First-principles data

bcc Mo, (0 0 1) face, 6.3 Å film by GGA-PBEsol => electron work function 3.95 eV [measured: work function = 4.5 eV (single crystal, (001) face, thermionic emission)]